First-principles data

ZrNbCAs [P63mc] by PBEsol+DMFT → highest long-lived on-site d-electron moment in the paramagnetic (PM) phase 0.000 μ_B, largest instantaneous d-electron local moment 1.690 μ_B, quasiparticle mass renormalisation 1.049
antifluorite Li$_{2}$Se by optB88-vdW → shear modulus (VRH average) 27.01 GPa, aggregate Young's modulus Y (VRH) 64.29 GPa, C11 67.46 GPa, C12 18.11 GPa, C44 28.70 GPa
TiNb4 [I4/m], on the lattice of TiMo4 by HSE → DOS within ~0.2 eV of E$_{F}$ 1.105 states/eV per atom
ordered ZnS$_{0.6}$Se$_{0.4}$ [R3m], -2.25% uniaxial strain along [0001], other dimensions held by r²SCAN → reciprocal of the direction-averaged inverse hole effective mass 0.424 m₀, strain energy per atom 4.907 meV/atom, uniaxial stress (tension positive) -3.220 GPa
ordered Zr$_{0.75}$Ti$_{0.25}$O$_{2}$ [P$\bar{4}$3m] by MN15-L → reciprocal of the direction-averaged inverse hole effective mass 2.279 m₀
CuBi [Pmma], +2% biaxial strain in the (001) plane by HSE06+D3(BJ) (remark: doubtful) → DOS within ~0.2 eV of E$_{F}$ 0.244 states/eV per atom
Sc$_{3}$Ir$_{2}$Hg$_{3}$ [P$\bar{6}$2m] by r²SCAN+SOC → DOS within ~0.2 eV of E$_{F}$ 0.576 states/eV per atom
MoFe$_{7}$ [P$\bar{6}$m2] by PBEsol+SOC → DOS within ~0.2 eV of E$_{F}$ 1.061 states/eV per atom, largest single-site spin moment (m$_{max}$) 1.143 μ_B, largest orbital moment magnitude on any atom 0.033 μ_B
Cd$_{3}$PbS$_{3}$Se [P4/mmm], on the lattice of Cd3HgS3Se by r²SCAN → DOS within ~0.2 eV of E$_{F}$ 0.115 states/eV per atom
Sc$_{2}$InS [R$\bar{3}$m] by GGA-PBEsol → bulk elastic modulus 82 GPa
GeTiO$_{3}$ [P4mm] by GGA-PBEsol → median optical transition energy E$_{med}$ 6.001 eV
Li3GaN2 [Ia-3], -2% biaxial strain in the (110) plane by r²SCAN (remark: without LO-TO splitting) → ω$_{max}$(Γ) 789 cm-1
MgNi$_{5}$Al$_{2}$ [I4/mmm] by v2-sregTM → DOS within ~0.2 eV of E$_{F}$ 0.605 states/eV per atom
SnGe11Si2 [R3m], at 4 GPa by r²SCAN → unit-cell parameter a 3.963 angstrom, lattice constant c 68.09 angstrom, mass density 5.238 g/cm^3, average distance from each atom to its closest neighbor 2.408 angstrom, shortest center-to-vertex distance in the Ge coordination polyhedron 2.364 angstrom, distance from Ge to its farthest first-shell neighbor 2.592 angstrom
FeGe$_{2}$ [P4/mmm], spins ferromagnetic by r²SCAN → magnetization M 0.59 μB per atom
InNbO$_{4}$ [C2/c] by r²SCAN → mass density 6.469 g/cm^3, average distance from each atom to its closest neighbor 1.937 angstrom, unit-cell parameter a 6.980 angstrom, lattice constant c 4.971 angstrom, β (conventional cell) 132.8 deg, average In-site bond length (8 nearest neighbors) 2.306 angstrom